Calculated properties

formula, system, theory, remark, result
"3-atom ruthenium cluster on the (110) surface of silicon, each top Si atom capped by one H", "putative ground state, reactive adsorption included", r2SCAN+rVV10, "this method missed its lab check; it reacts with the surface, and a lower structure may well be missing", binding energy per atom relative to isolated adatoms (positive = bound) 0.83 eV; formation energy per metal atom (reference: bulk metal) 1.36 eV; energy released per atom on forming the adsorbed cluster from free gas-phase atoms (positive if exothermic) 5.31 eV
TiN(100)-supported Nb_4 cluster (bare support), "most stable configuration found, no reaction with the surface", PBEsol, the same calculation in r2SCAN+rVV10 missed its lab check; a much lower form may have been missed, binding energy per atom relative to isolated adatoms (positive = bound) 2.24 eV; ΔE for detaching one adatom to infinite separation on the surface 3.95 eV; formation energy per metal atom (reference: bulk metal) 1.49 eV; reaction energy for dissociation into adsorbed fragments of 2 and 2 atoms 3.03 eV
5-atom W nucleus on a Cu(100) substrate, "most stable configuration found, no reaction with the surface", PBEsol, the same calculation in r2SCAN+rVV10 missed its lab check; rests on an intact structure that is metastable against reacting with the surface, binding energy per atom relative to isolated adatoms (positive = bound) 2.68 eV; ΔE for detaching one adatom to infinite separation on the surface 2.91 eV; formation energy per metal atom (reference: bulk metal) 2.31 eV; energy released per atom on forming the adsorbed cluster from free gas-phase atoms (positive if exothermic) 6.83 eV; reaction energy for dissociation into adsorbed fragments of 3 and 2 atoms 3.04 eV
Mo6 cluster adsorbed on graphene, "most stable configuration found, no reaction with the surface", r2SCAN+rVV10, this method missed its lab check; the program warned about an electronic state, binding energy per atom relative to isolated adatoms (positive = bound) 2.68 eV; ΔE for detaching one adatom to infinite separation on the surface 3.74 eV; formation energy per metal atom (reference: bulk metal) 3.02 eV; energy released per atom on forming the adsorbed cluster from free gas-phase atoms (positive if exothermic) 2.97 eV; reaction energy for dissociation into adsorbed fragments of 4 and 2 atoms 4.72 eV; reaction energy for dissociation into adsorbed fragments of 3 and 3 atoms 5.66 eV
cluster of 2 Ti atoms on a single layer of 1T-HfS₂, "most stable configuration found, no reaction with the surface", PBEsol, the same calculation in r2SCAN+rVV10 missed its lab check; a cluster changed between flat and heaped in this method; its magnetic state differs between methods, binding energy per atom relative to isolated adatoms (positive = bound) -0.07 eV; ΔE for detaching one adatom to infinite separation on the surface -0.15 eV; formation energy per metal atom (reference: bulk metal) 0.56 eV; energy released per atom on forming the adsorbed cluster from free gas-phase atoms (positive if exothermic) 5.26 eV
Al6 cluster adsorbed on the bare WC(0001) surface with W termination, "most stable configuration found, no reaction with the surface", RPBE, "the same calculation in r2SCAN+rVV10 missed its lab check; a much lower form may have been missed; a larger cell may hold a lower, longer shape", binding energy per atom relative to isolated adatoms (positive = bound) 1.00 eV; ΔE for detaching one adatom to infinite separation on the surface 1.53 eV; formation energy per metal atom (reference: bulk metal) -0.63 eV; energy released per atom on forming the adsorbed cluster from free gas-phase atoms (positive if exothermic) 3.78 eV; reaction energy for dissociation into adsorbed fragments of 4 and 2 atoms 1.92 eV; reaction energy for dissociation into adsorbed fragments of 3 and 3 atoms 1.33 eV
adsorbed molybdenum cluster of 3 atoms on clean distorted cubic TaN(100), "most stable configuration found, no reaction with the surface", PBEsol, "the same calculation in r2SCAN+rVV10 missed its lab check; rests on an intact structure that is metastable against reacting with the surface; a soft, vacancy-free slab, unlike the real crystal", binding energy per atom relative to isolated adatoms (positive = bound) 1.17 eV; ΔE for detaching one adatom to infinite separation on the surface 1.71 eV; formation energy per metal atom (reference: bulk metal) 2.06 eV; energy released per atom on forming the adsorbed cluster from free gas-phase atoms (positive if exothermic) 5.06 eV
RuO₂(110)-supported Cu_2 cluster (bare support), "most stable configuration found, no reaction with the surface", PBEsol, the same calculation in r2SCAN+rVV10 missed its lab check; the slab's magnetism may be an artefact, binding energy per atom relative to isolated adatoms (positive = bound) 0.73 eV; ΔE for detaching one adatom to infinite separation on the surface 1.47 eV; formation energy per metal atom (reference: bulk metal) 0.88 eV; energy released per atom on forming the adsorbed cluster from free gas-phase atoms (positive if exothermic) 3.20 eV
a 2-atom Ir cluster on bare GaN(10-10), "lowest form found, unreacted with the surface", r2SCAN+rVV10, this method missed its lab check, binding energy per atom relative to isolated adatoms (positive = bound) 1.02 eV; ΔE for detaching one adatom to infinite separation on the surface 2.04 eV; formation energy per metal atom (reference: bulk metal) 2.78 eV; energy released per atom on forming the adsorbed cluster from free gas-phase atoms (positive if exothermic) 4.80 eV
Mo_3 on β-Si₃N₄(101̄0) (4.5 NH₂ nm⁻² and 4.5 NH nm⁻²), "most stable configuration found, no reaction with the surface", r2SCAN+rVV10, this method missed its lab check; may include a change of the surface itself; rests on an intact structure that is metastable against reacting with the surface, binding energy per atom relative to isolated adatoms (positive = bound) 1.68 eV; ΔE for detaching one adatom to infinite separation on the surface 2.17 eV; formation energy per metal atom (reference: bulk metal) 3.58 eV; energy released per atom on forming the adsorbed cluster from free gas-phase atoms (positive if exothermic) 2.41 eV
a 2-atom Sb cluster on bare AlN(10-10), "lowest form found, unreacted with the surface", r2SCAN+rVV10, this method missed its lab check, binding energy per atom relative to isolated adatoms (positive = bound) 0.71 eV; ΔE for detaching one adatom to infinite separation on the surface 1.43 eV; energy released per atom on forming the adsorbed cluster from free gas-phase atoms (positive if exothermic) 3.02 eV
Ir_4 cluster on an h-BN monolayer, "most stable configuration found, no reaction with the surface", PBEsol, the same calculation in r2SCAN+rVV10 missed its lab check, binding energy per atom relative to isolated adatoms (positive = bound) 2.97 eV; ΔE for detaching one adatom to infinite separation on the surface 4.55 eV; formation energy per metal atom (reference: bulk metal) 3.78 eV; energy released per atom on forming the adsorbed cluster from free gas-phase atoms (positive if exothermic) 4.60 eV; reaction energy for dissociation into adsorbed fragments of 2 and 2 atoms 5.32 eV
3-atom Ta cluster on bare β-Mo₂N(001), "most stable configuration found, no reaction with the surface", r2SCAN+rVV10, this method missed its lab check; rests on an intact structure that is metastable against reacting with the surface; the slab's magnetism may be an artefact, binding energy per atom relative to isolated adatoms (positive = bound) 0.51 eV; ΔE for detaching one adatom to infinite separation on the surface 0.95 eV; formation energy per metal atom (reference: bulk metal) 1.51 eV; energy released per atom on forming the adsorbed cluster from free gas-phase atoms (positive if exothermic) 6.80 eV
"a 2-atom Ru cluster on bare CoSi2(111), ending in a Si-Co-Si trilayer", "lowest form found, unreacted with the surface", r2SCAN+rVV10, this method missed its lab check; rests on an intact structure that is metastable against reacting with the surface; the flat form isn't level, binding energy per atom relative to isolated adatoms (positive = bound) -0.92 eV; ΔE for detaching one adatom to infinite separation on the surface -1.84 eV; formation energy per metal atom (reference: bulk metal) 0.65 eV; energy released per atom on forming the adsorbed cluster from free gas-phase atoms (positive if exothermic) 6.02 eV
TaC(100)-supported Ta_3 cluster (bare support), "most stable configuration found, no reaction with the surface", RPBE, the same calculation in r2SCAN+rVV10 missed its lab check; rests on an intact structure that is metastable against reacting with the surface, binding energy per atom relative to isolated adatoms (positive = bound) 1.19 eV; ΔE for detaching one adatom to infinite separation on the surface 1.62 eV; formation energy per metal atom (reference: bulk metal) 1.80 eV; energy released per atom on forming the adsorbed cluster from free gas-phase atoms (positive if exothermic) 5.68 eV
InP(110)-supported Al_3 cluster (bare support), "most stable configuration found, no reaction with the surface", rev-vdW-DF2, the same calculation in r2SCAN+rVV10 missed its lab check; may include a change of the surface itself; the flat form isn't level, binding energy per atom relative to isolated adatoms (positive = bound) 0.31 eV; ΔE for detaching one adatom to infinite separation on the surface 0.73 eV; formation energy per metal atom (reference: bulk metal) 0.59 eV; energy released per atom on forming the adsorbed cluster from free gas-phase atoms (positive if exothermic) 2.76 eV